GFN1-xTB (tight binding) predicts that Mo₃S₂Se₄ (Cm, monoclinic) ((001) in-plane biaxial strain of +2.25%, no out-of-plane cell relaxation) has a calculated lowest direct bandgap of 1.414 eV.
HSE06 hybrid DFT predicts that AlLaO₆ScY (R3, rhombohedral) (+1.6% isotropic strain within the (0001) plane) has a calculated lowest direct bandgap of 5.905 eV.
r²SCANh gives SnPb2TeO4Br2 (Amm2) (-2.4% biaxial strain in the (100) plane) a calculated lowest direct bandgap of 2.513 eV.
HSE06 hybrid DFT gives ordered Sr₀.₅Ca₀.₅Sc₂O₄ (Amm2, orthorhombic) (constrained to the SrCaY₄O₈ lattice) a calculated lowest direct bandgap of 4.717 eV.
r2SCAN meta-GGA predicts that BGaP₂ (R3m, rhombohedral) (constrained to the GaBAs₂ lattice) has a calculated lowest direct bandgap of 0.973 eV.
HSE06 hybrid DFT gives Ni₃O₇Zn (R3̄, rhombohedral) (-1% isotropic strain within the (0001) plane) a calculated lowest direct bandgap of 2.704 eV, a strain energy per atom of 2.619 meV per atom and a direction-averaged in-plane stress σip (positive for tension) of -4.009 GPa.
r2SCAN meta-GGA predicts that ordered Hf₀.₅Zr₀.₅Mo₂O₈ (C2, monoclinic) (at 10 GPa) has a calculated lowest direct bandgap of 3.269 eV.
HISS predicts that Na2Al2As3 (P21/c) (+2.4% biaxial strain in the (010) plane, other dimensions held) has a calculated lowest direct bandgap of 2.178 eV.
HSE06 hybrid DFT gives ScOF (R-3m) a calculated lowest direct bandgap of 6.317 eV, a Hill shear modulus of 65.47 GPa, an aggregate Young's modulus Y (VRH) of 172.3 GPa, a c11 of 271.7 GPa, a c12 of 115.6 GPa and a c13 of 124.5 GPa.
B3LYP predicts that O₉Pb₃Ti₂Zr (Pm, monoclinic) has a calculated lowest direct bandgap of 3.859 eV.
HSE06+D3 gives C₃ClN (P2₁/m, monoclinic) (at 3 GPa) a calculated lowest direct bandgap of 4.709 eV and an orientationally averaged effective hole mass (harmonic average) of 1.172 m₀.
OFR2 predicts that PbS₃Se₂Zn₄ (Imm2, orthorhombic) has a calculated lowest direct bandgap of 1.611 eV.